Simulation summary

orthorhombic IrSi (iridium monosilicide) in Pnma, no. 62, freestanding [010]-oriented nanowire, 1.05 nm in diameter,, 20 atoms per unit cell, composition Ir$_{10}$Si$_{10}$
functional: RPBE on rescaled r²SCAN geometries
remark: functionals differ widely on its moments; its moments gain little, and may vanish with more k-points
Fermi-level DOS per atom: 0.652 states/(eV atom)

the reactant complex of the gas-phase protolysis AlH(CH3)2 + CH3CH2OH → AlH(CH3CH2O)(CH3) + CH4, singlet
functional: ωB97M-V//ωB97X-D3(BJ)
remark: not checked against measurements
enthalpy relative to the separated reactants at 298 K: -86.5 kJ mol⁻¹

SiH$_{3}$N(CH$_{3}$)$_{2}$* → SiH$_{2}$N(CH$_{3}$)$_{2}$* + H* over Si-terminated CoSi$_{2}$(111) in the presence of 3.4 acetylacetonate (acac) per nm², 1.49 nm² cell, acac: acetylacetonate
functional: rev-vdW-DF2
remark: this method missed its lab check on clean surfaces' barriers; the layer has a lower arrangement that the search missed; the surface itself rearranges; counts from the reactant's rearranged layer; the top may be too high, as its layer is in a higher form than the reactant's
transition-state energy referenced to the vapor-phase reactant: 0.80 eV

glassy AlOF, ligand transfer F* + HCOOH → HCOO* + HF, which hands HCOO to a top Al atom (originally bonded to 4 F and 2 O), lateral cell area of 1.39 nm²
functional: r²SCAN+rVV10
remark: this method missed its lab check on barriers; a higher saddle may lie on the way; one site of one small amorphous model; other bonds change too; the barrier may be largely the molecule's release from another site; the starting site has a lower form
intrinsic activation energy (relative to the adsorbed reactant): 2.25 eV

interstitial Ti solute atom in hydrogenated amorphous silicon carbonitride SiCN:H (21% H), q = +4, midgap Fermi level, mean over the most stable site in each supercell
functional: r²SCAN+rVV10 on r²SCAN geometries
remark: not checked against measurements; the glass is a bond-switching model; the guest binds to a flaw of the glass in some cells; the glass settled further in some cells
solution energy with bulk titanium as the reference state: 3.37 eV
solution energy referenced to the isolated Ti atom: -1.50 eV

O_i point defect near the interface of a-HfO$_{2}$ on a-In$_{3}$GaZn$_{2}$O$_{8}$, a-HfO$_{2}$, 1.0 Å from interface 1, neighbours 2 Hf + 1 O + 1 Zn at q = +2, 1 Hf + 1 In + 1 Zn at q = -2
functional: HSE
remark: one site in one model; shallow levels aren't counted; includes a wider rearrangement of the stack; the defect moves or rebonds away from this site
stable charge state at the VBM of amorphous In$_{3}$GaZn$_{2}$O$_{8}$: 2 e
stable charge state with the Fermi level at the conduction band minimum of a-In$_{3}$GaZn$_{2}$O$_{8}$: -2 e

(100) silicon substrate, originally bare with buckled dimers in a p(2×2) pattern, that has taken up 5.1 × 10¹⁴ HBr/cm², recoil ejection of H from the surface, T = 0 K, cell area A = 1.18 nm², outward recoil ⊥ surface, H bound to 1 surface Si, height −1.07 Å relative to the topmost atom
functional: r²SCAN molecular dynamics
remark: this method missed its lab check on differences between elements' cohesive energies
E$_{th}$ for recoil ejection: 3.83 eV
threshold recoil energy normalized to the frozen-atom removal energy: 1.07

all-amorphous HfO$_{2}$-on-InGaZnO$_{4}$ stack, O atom (bonded to 1 Ga at 1.84 Å and 2 In at 2.12 to 2.17 Å; 5.5 Å from the defect's centre; 3.4 Å into the amorphous InGaZnO4 from the other interface) at an O vacancy (charge 0; 6.5 Å into the amorphous InGaZnO4 from the interface) in a stack
functional: HSE
remark: one small model of the interface
q$_{IAO}$(O) in the ground state: -0.84 e

pristine GaP(110), reaction AsH2C(CH3)3(g) → AsHC(CH3)3* + H* (dissociative adsorption; AsHC(CH3)3 goes to the Ga atom and H to the P atom) at two bonded surface atoms (bare Ga and bare P), periodic cell with a 1.25 nm² cross section
functional: rev-vdW-DF2//r²SCAN+rVV10
remark: r2SCAN+rVV10 missed its lab check on barriers
E$_{a}$ (from the adsorbed state): 1.02 eV
ΔE‡ relative to separated reactants: 0.10 eV
barrier ΔE‡ to the back reaction: 1.11 eV

V_Si with 2 H atoms added, near the interface of HfSiO$_{4}$ on Si(001), d = 3.1 Å into Si, interface 1: upper Si(001)/HfSiO$_{4}$
functional: HSE
remark: one site in one model; this method missed its lab check
A$_{iso}$(29Si) of the atom with the highest spin population, q = -1: -532.1 MHz

intermediate of the gas-phase reaction Ru(C2H5)Cp(CO)2 + Si(NH2)(OSiH3)3 → Ru(NHSi(OSiH3)3)Cp(CO)2 + C2H6, singlet, in which the incoming O or N is bound to a CO's carbon; second reactant: a molecular model of an amino group on oxide; surface modeled: silicon oxynitride
functional: ωB97X-D3(BJ)
d(Ru–C) for the bond broken by the reaction: 4.09 Å
Ru-C Mayer bond order (bond broken by the reaction): 0.03
d(H–N) for the bond broken by the reaction: 2.96 Å
H-N Mayer bond order (bond broken by the reaction): 0.00
r_Ru–N (bond formed during the reaction): 2.15 Å
Mayer bond order of the Ru–N bond formed in the reaction: 0.39

reaction Ni(CH2CHCH2)(Cp)* + O* → Ni(CH2CHCH2)* + cyclo[CH(O)CHCHCHCH]* on Ni(111)
functional: harmonic transition-state theory on r²SCAN+rVV10//rev-vdW-DF2
remark: the same calculation in rev-vdW-DF2 missed its lab check on barriers; its magnetic state may differ from rev-vdW-DF2's; the path may rise further; a lower minimum lies just before the saddle; only an estimate, as no saddle converged
lg(k$_{f}$/s⁻¹) at 200 °C, site-normalised, unit coverages: 9.3
lg(k$_{f}$/s⁻¹) at 300 °C, site-normalised, unit coverages: 9.8
lg(k$_{f}$/s⁻¹) at 400 °C, site-normalised, unit coverages: 10.2

H_O-doped cubic SrTiO$_{3}$ (Pm-3m) at 4.17% O-site occupancy (2.1×10^21 cm^-3), periodically repeated neutral dopants, lattice constants fixed at the undoped r2SCAN values, no SOC
functional: r²SCAN
remark: not checked against measurements
number of delocalised electrons contributed per dopant: 1

TaN in P-62m, ε-phase structure, in tension along [10-10], other stresses relaxed
functional: r²SCAN
true stress at 1% elongation: 4.54 GPa
true stress at 2.5% elongation: 11.0 GPa
true stress at 5% elongation: 20.8 GPa
true stress at 7.5% elongation: 29.4 GPa
true stress at 10% elongation: 36.7 GPa
true stress at 12.5% elongation: 42.6 GPa

aniline adsorbed on hydroxylated MgO(111), with 13.1 bridging OH per nm², coverage 1.09 per nm², intact
functional: r²SCAN+rVV10
surface deformation energy: 0.19 eV
ΔE$_{def}$ of the adsorbate: 0.06 eV
interaction energy of the deformed adsorbate and surface: -0.86 eV
non-local van der Waals contribution to the adsorption energy: -0.35 eV

Pca2₁ ZrO$_{2}$ with 18.8% Tb on cation sites, compensated by vacancies on 4.69% of O sites, zero stress, single Zr$_{26}$Tb$_{6}$O$_{61}$ SQS, single domain, axis 1 ∥ long axis, axis 3 ∥ P (fluorite reference)
functional: GGA-PBEsol
remark: not checked against measurements; the polar phase is strongly distorted; a more distorted form of the stress-free polar phase is lower
C$_{44}$: 61 GPa
C$_{55}$: 53 GPa
C$_{66}$: 70 GPa